Computed values

We ran LAK on r2SCAN geometries on an O atom (bonded to 1 In and 2 Ga; 3.05 Å from the defect) at an O vacancy holding two H (charge 0; as two H on metals; the missing O was bonded to 1 In and 2 Ga; nearest metals Ga at 1.6 Å, In at 2.2 Å, Ga at 2.5 Å, Zn at 2.9 Å and Ga at 3.6 Å) in amorphous InGaZnO4 of low density (5.53 g/cm³) (remark: such values missed their lab check; a learned potential made the glass) and found that its NQCC C_Q for ¹⁷O is 3.16 MHz.